r²SCAN on HSE06 geometries run on baddeleyite (ZrO2), substitutional In impurity at the Zr site, charge 0, spin 1/2, about C1 symmetry, nucleus: Zr with 7 O at 2.09 to 2.20 Å, 2.09 Å from the atom with the most spin (remark: a lower, rearranged state exists; the isotropic part lacks core polarization; in a test radical the isotropic part was over 25% off the all-electron value) finished: Zr-91 spin-dipolar hyperfine constant A_dip (A∥ = A_iso + 2A_dip) = -0.58 MHz
PBEsol on HSE06 geometries run on HfZrO4 (Pc), F on O's site next to Sc on Hf's site, polar orthorhombic phase, Hf and Zr in alternate (001) planes, charge +1, spin 1/2, on the O site with 2 Hf and 1 Zr at a mean 2.11 Å, about C1 symmetry, nucleus: Zr with 7 O at 2.09 to 2.24 Å, 2.16 Å from the atom with the most spin (remark: a lower, rearranged state exists; the isotropic part lacks core polarization) finished: Zr-91 spin-dipolar hyperfine constant A_dip (A∥ = A_iso + 2A_dip) = 0.37 MHz